Simulation summary

With DD-RSH-CAM, we obtain for Sb on In's site in InAl7N8 (space group Cm) (an ordered alloy) (remark: a charge may not be stable) a zero-phonon energy for hole capture at a centre of charge +1 of 3.80 eV, a relaxation energy E_rel (hole capture, initial charge +1) of 1.14 eV, a mean phonon energy ħω for hole capture at q = +1 of 73 meV, a lower-bound estimate of the Huang–Rhys parameter S for hole trapping in charge state +1 of 15.5, a classical NMP hole-capture barrier (initial charge state +1) of 1.56 eV and a luminescence peak if a centre of charge +1 captures a hole radiatively of 2.66 eV.
With HSE06, we obtain for chromium substituting for cadmium in wurtzite cadmium sulfide (space group P63mc, No. 186) (remark: this method missed its lab check on levels) an E_ZPL (electron capture, initial charge +1) of 1.40 eV, a Franck-Condon shift d_FC for capture of an electron by a center of charge +1 of 0.50 eV, an average vibrational quantum for electron capture by a centre of charge +1 of 35 meV, a lower-bound estimate of the Huang–Rhys parameter S for electron trapping in charge state +1 of 14.0, a classical NMP barrier (e⁻ capture, initial charge state +1) of 0.41 eV and an emission peak energy for radiative electron capture in charge state +1 of 0.91 eV.